Calculated properties

| compound | symmetry | system | functional | remark | net spin magnetic moment per cell [μB] | highest spin magnetic moment among all atomic sites [μB] |
|---|---|---|---|---|---|---|
| In2GaAl3P6 | P3m1 | neutral In vacancy (site 2 of 2), 36-atom cell | GGA-PBEsol | doubtful | 0.086 | 0.009 |
| U2O2Te | I4/mmm | neutral Te interstitial, 25-atom cell | GGA-PBEsol | - | 27.79 | 2.012 |